Simulation summary

We ran AM05 on Nb at the Pt position (Nb_Pt) (site 1 of 2) in a sheet of hafnium titanium platinum selenide (HfTiPt2Se8) (1 of 4 replaced) and found that its net spin moment of the cell is 0.969 μB and its largest spin moment on one atom is 0.358 μB. When P at the C position (P_C) (site 1 of 2) in monoclinic tantalum niobium carbide (TaNb2C3) [C2/m] (1 of 18 replaced) is calculated with DFT-r2SCAN, the substitution energy is 1.68 eV. We ran DFT-r2SCAN on monoclinic In2GaP2As [Cm] and found that its energy of formation is -0.40 eV/atom. We ran DFT-PBEsol on a (11-20) slab of trigonal Lu2O2Se (lutetium oxyselenide) [P-3m1] (3.7 Å thick film) and found that its ionization energy is 5.02 eV.